First-principles data

freestanding ZrO2 membrane with (011) faces and 6 cation layers, derived from the polar oIII polymorph (Pca2_1), polar axis c, with 3 H2O taken up on each face and 1 × (H⁺ taken off on the positive face and H⁺ added on the negative face) per 38 Å² cell
functional: r2SCAN+rVV10
remark: the same calculation in HSE06 missed its lab check; some molecules are loosely bound and turn easily; sensitive to the arrangement of H; the k-mesh can miss a band edge
ionization energy from the bulk VBM at the negative polar surface: 6.84 eV

a free-standing (111) film of 6 cation layers cut from polar orthorhombic (Pca21) ZrO2, polar axis c, with 1 × (OH⁻ added on the positive face and H⁺ added on the negative face), doped with 1 La for Zr and 1 interstitial H per 46 Å² cell, dopants in the middle layers
functional: r2SCAN+rVV10
remark: not checked against measurements; sensitive to the arrangement of H; the k-mesh can miss a band edge
ionization potential of the positively poled surface: 6.52 eV
ionization potential (IP) of the negative polar face: 6.24 eV
electron affinity χ of the positively poled surface: 2.40 eV
electron affinity (negative polarization face): 2.12 eV
theoretical bandgap energy (counting any surface states): 4.12 eV

free-standing HfO2 slab (parent phase: tetragonal P42/nmc, orientation: (112), cation layers: 7), indexed on a 3.6 × 3.6 × 5.2 Å cell, bare
functional: one-shot HSE06 on r2SCAN+rVV10 orbitals and geometries
remark: this method missed its lab check; the k-mesh can miss a band edge
ionisation energy from the bulk band edge (mean of both faces): 7.93 eV

freestanding Hf0.5Zr0.5O2 membrane with (010) faces and 6 cation layers, derived from the polar oIII polymorph (Pca2_1), polar axis c, Hf and Zr in alternate planes, with 3 H2O taken up on each face per 27 Å² cell
functional: HSE06 on r2SCAN+rVV10 geometries
remark: not checked against measurements; some molecules are loosely bound and turn easily; sensitive to the arrangement of H; the k-mesh can miss a band edge
ionization potential (IP) at the face with the higher vacuum level: 7.27 eV
depth of the valence band maximum below the lower of the two surface vacuum levels: 7.21 eV
electron affinity referenced to the higher of the slab's two vacuum levels: 1.51 eV
electron affinity (EA) on the lower-vacuum-level side: 1.45 eV

vacuum-separated Hf0.5Zr0.5O2 (-111) slab containing 6 cation layers and constructed from the monoclinic structure (space group P21/c), Hf and Zr in alternate planes, with 2 H2O taken up on each face, doped with 1 Ti for Hf per 44 Å² cell, dopants in the second cation layer at the face with the higher vacuum level before doping
functional: r2SCAN+rVV10
remark: not checked against measurements; sensitive to the arrangement of H; the k-mesh can miss a band edge
IE at the face with the higher vacuum level in the undoped film: 6.68 eV
IE on the side of the slab with the lower vacuum level before doping: 6.47 eV
electron affinity of the surface that had the higher vacuum level before doping: 3.30 eV
EA at the face with the lower vacuum level prior to doping: 3.08 eV
theoretical bandgap energy (counting any surface states): 3.38 eV

a free-standing (100) film of 8 cation layers cut from anatase (I41/amd) TiO2, 2×1 cell, with 3 × (O added as a peroxide) on each face per 72 Å² cell
functional: r2SCAN+rVV10
remark: the same calculation in HSE06 missed its lab check; the k-mesh can miss a band edge
ionisation energy from the bulk band edge (mean of both faces): 7.65 eV

free-standing ZrO2 slab (parent phase: tetragonal P42/nmc, orientation: (101), cation layers: 6), indexed on a 3.6 × 3.6 × 5.2 Å cell, bare, doped with 2 Dy for Zr and 1 O vacancy per 45 Å² cell, dopants in the second cation layer
functional: one-shot HSE06 on r2SCAN+rVV10 orbitals and geometries
remark: not checked against measurements; the k-mesh can miss a band edge; 4f levels left out
IE (dopant-side face): 6.86 eV
energy from the valence band maximum to the vacuum level at the far face: 7.88 eV
surface electron affinity on the side of the slab closer to the dopants: 1.49 eV
depth of the conduction band minimum below the vacuum level of the far face: 2.51 eV
theoretical bandgap energy (counting any surface states): 5.37 eV

a free-standing (010) film of 6 cation layers cut from polar orthorhombic (Pca21) Hf0.5Zr0.5O2, polar axis c, Hf and Zr in alternate planes, 2×1 cell, bare, doped with 1 La for Hf and 1 interstitial H per 53 Å² cell, dopants in the middle layers
functional: one-shot HSE06 on r2SCAN+rVV10 orbitals and geometries
remark: not checked against measurements; the doped film is only metastable; includes a lasting rearrangement of the host; the k-mesh can miss a band edge
ionization potential (IP) at the face with the higher vacuum level: 8.94 eV
depth of the valence band maximum below the lower of the two surface vacuum levels: 8.51 eV
electron affinity referenced to the higher of the slab's two vacuum levels: 3.93 eV
electron affinity (EA) on the lower-vacuum-level side: 3.50 eV
theoretical bandgap energy (counting any surface states): 5.01 eV

freestanding HfO2 membrane with (100) faces and 6 cation layers, derived from the polar oIII polymorph (Pca2_1), polar axis c, 1×2 cell, bare, doped with 1 Mg for Hf and 1 O vacancy per 51 Å² cell, dopants in the second cation layer
functional: one-shot HSE06 on r2SCAN+rVV10 orbitals and geometries
remark: not checked against measurements; the k-mesh can miss a band edge
IE (dopant-side face): 8.67 eV
energy from the valence band maximum to the vacuum level at the far face: 8.45 eV
surface electron affinity on the side of the slab closer to the dopants: 3.10 eV
depth of the conduction band minimum below the vacuum level of the far face: 2.88 eV
theoretical bandgap energy (counting any surface states): 5.57 eV

freestanding ZrO2 membrane with (001) faces and 6 cation layers, derived from the antipolar orthorhombic Pbca polymorph, indexed on a 10.1 × 5.3 × 5.1 Å cell, bare, doped with 1 Al for Zr and 1 interstitial H per 53 Å² cell, dopants in the middle layers
functional: r2SCAN+rVV10
remark: not checked against measurements; includes a lasting rearrangement of the host; the k-mesh can miss a band edge
ionization potential (IP) at the face with the higher vacuum level: 7.70 eV
depth of the valence band maximum below the lower of the two surface vacuum levels: 6.63 eV
electron affinity referenced to the higher of the slab's two vacuum levels: 4.18 eV
electron affinity (EA) on the lower-vacuum-level side: 3.11 eV
theoretical bandgap energy (counting any surface states): 3.51 eV

free-standing ZrO2 slab (parent phase: tetragonal P42/nmc, orientation: (101), cation layers: 6), indexed on a 3.6 × 3.6 × 5.2 Å cell, with 2 H2O taken up on each face, doped with 1 Ge for Zr per 45 Å² cell, dopants in the second cation layer
functional: one-shot HSE06 on r2SCAN+rVV10 orbitals and geometries
remark: not checked against measurements; sensitive to the arrangement of H; the k-mesh can miss a band edge
IE (dopant-side face): 7.85 eV
energy from the valence band maximum to the vacuum level at the far face: 7.60 eV
surface electron affinity on the side of the slab closer to the dopants: 2.00 eV
depth of the conduction band minimum below the vacuum level of the far face: 1.75 eV
theoretical bandgap energy (counting any surface states): 5.85 eV

a free-standing (110) film of 4 cation layers cut from rutile (P42/mnm) GeO2, 2×1 cell, with 2 HCl taken up on each face per 36 Å² cell
functional: r2SCAN+rVV10
remark: the same calculation in HSE06 missed its lab check; sensitive to the arrangement of H; the k-mesh can miss a band edge
ionisation energy from the bulk band edge (mean of both faces): 7.88 eV

free-standing fluorite-type CeO2 (Fm-3m) nanosheet with (111) faces and 6 cation layers, 1×2 cell, bare, doped with 2 Y for Ce and 1 O vacancy per 102 Å² cell, dopants in the middle layers
functional: r2SCAN+rVV10
remark: not checked against measurements; the k-mesh can miss a band edge
ionization potential (IP) at the face with the higher vacuum level: 6.62 eV
depth of the valence band maximum below the lower of the two surface vacuum levels: 6.50 eV
electron affinity referenced to the higher of the slab's two vacuum levels: 4.56 eV
electron affinity (EA) on the lower-vacuum-level side: 4.45 eV
theoretical bandgap energy (counting any surface states): 2.06 eV

vacuum-separated HfO2 (111) slab containing 6 cation layers and constructed from the monoclinic structure (space group P21/c), bare, doped with 2 Al for Hf and 1 O vacancy per 49 Å² cell, dopants in the second cation layer
functional: one-shot HSE06 on r2SCAN+rVV10 orbitals and geometries
remark: not checked against measurements; the k-mesh can miss a band edge
IE (dopant-side face): 7.75 eV
energy from the valence band maximum to the vacuum level at the far face: 7.93 eV
surface electron affinity on the side of the slab closer to the dopants: 2.03 eV
depth of the conduction band minimum below the vacuum level of the far face: 2.22 eV
theoretical bandgap energy (counting any surface states): 5.71 eV

free-standing Hf0.5Zr0.5O2 slab (parent phase: tetragonal P42/nmc, orientation: (101), cation layers: 6), indexed on a 3.6 × 3.6 × 5.2 Å cell, Hf and Zr in alternate planes, bare, doped with 1 Y for Hf and 1 interstitial H per 45 Å² cell, dopants in the outermost cation layer
functional: one-shot HSE06 on r2SCAN+rVV10 orbitals and geometries
remark: not checked against measurements; the k-mesh can miss a band edge
IE (dopant-side face): 6.55 eV
energy from the valence band maximum to the vacuum level at the far face: 7.89 eV
surface electron affinity on the side of the slab closer to the dopants: 0.93 eV
depth of the conduction band minimum below the vacuum level of the far face: 2.28 eV
theoretical bandgap energy (counting any surface states): 5.61 eV

a free-standing (101) film of 6 cation layers cut from tetragonal (P42/nmc) ZrO2, indexed on a 3.6 × 3.6 × 5.2 Å cell, bare, doped with 1 Y for Zr and 1 interstitial H per 45 Å² cell, dopants in the second cation layer
functional: r2SCAN+rVV10
remark: not checked against measurements; the k-mesh can miss a band edge
IE (dopant-side face): 7.01 eV
energy from the valence band maximum to the vacuum level at the far face: 6.70 eV
surface electron affinity on the side of the slab closer to the dopants: 3.20 eV
depth of the conduction band minimum below the vacuum level of the far face: 2.89 eV
theoretical bandgap energy (counting any surface states): 3.82 eV